Simulation summary

When BaZn2GeAl (space group I4mm) is calculated with SevenNet-0 (machine-learned potential) (remark: doubtful: it relaxed to a cell whose proportions differ from the given one's by over 8%), the lowest Γ-point phonon frequency excluding acoustic modes (imaginary reported as negative) is 49.05 cm^-1.
We ran SevenNet-l3i5+D3(BJ) (machine-learned potential) on ordered BeS0.2Se0.8 (space group R3m) and found that its Voigt–Reuss–Hill shear modulus is 41.79 GPa, its modulus of elasticity (Hill average) is 108.1 GPa, its single-crystal elastic constant C11 is 150.5 GPa, its single-crystal elastic constant C12 is 59.36 GPa, its single-crystal elastic constant C13 is 50.60 GPa and its single-crystal elastic constant C33 is 165.1 GPa.
When VCr2Co6Al3 (space group Immm) is calculated with PET-OMat-S (machine-learned potential), the mean atomic volume is 11.7 Å³ per atom.
When GeSi6C (space group R3m) is calculated with DFT-r2SCAN, the N(E) within ~0.2 eV of E_F is 0.038 states/eV per atom.
When Cs4BaSr3Bi4 (space group I-42m) is calculated with DFT-r2SCAN, the reciprocal of the direction-averaged inverse hole effective mass is 1.093 m_e, the highest phonon frequency at q = 0 for the cell used in the calculation is 133.4 cm^-1 and the mixing energy relative to CsSrBi and CsBaBi in the P4/nmm structure is 3.698 meV/atom.
We ran PET-OMat-S (machine-learned potential) on ZrTiNb4Mo6 (space group C2/m) and found that its E_form is -0.05 eV atom⁻¹.
We ran DFT-PBEsol on Ba3In2As4 (space group C2/m) and found that its Voigt–Reuss–Hill shear modulus is 19.90 GPa, its modulus of elasticity (Hill average) is 50.99 GPa, its Poisson's ratio (Hill) is 0.281, its isotropic aggregate V_P is 3.368 km/s, its transverse wave speed c_T in a polycrystalline solid is 1.859 km/s and its Debye temperature (elastic) is 198.2 K.
We ran DFT-PBEsol on Ta2AlC (space group R-3m) and found that its mean atomic volume is 14.4 Å³ per atom.
We ran DFT-r2SCAN on L10 VPt (+1% biaxial strain in the (001) plane) and found that its lowest Γ-point phonon frequency excluding acoustic modes (imaginary reported as negative) is 168.3 cm^-1.
We ran DFT-r2SCAN on Ti6HfV2In3 (space group Cmmm) and found that its N(E) within ~0.4 eV of E_F is 1.096 states/eV per atom.
When CMo2 (space group P-3m1) is calculated with MACE-MPA-0 (machine-learned potential), the mean atomic volume is 12.4 Å³ per atom.
When orthorhombic-II hafnium(IV) oxide is calculated with DFT-HSE06, the lowest Γ-point phonon frequency excluding acoustic modes (imaginary reported as negative) is 81.27 cm^-1.
We ran DFT-r2SCAN on Pb3SnO6 (space group R-3) (+2% uniaxial strain along [11-20]) and found that its low-frequency dielectric constant is 63.0.
When Cd2Pb2S3Te (space group R3m) is calculated with DFT-HSE06, the calculated energy gap is 1.40 eV.
When MgScInSi (space group Pmmm) is calculated with HSE12s, the lowest Γ-point phonon frequency excluding acoustic modes (imaginary reported as negative) is 125.0 cm^-1.
We ran TPSS on TiNbZn6 (space group P4/mmm) and found that its E_form is -0.19 eV atom⁻¹.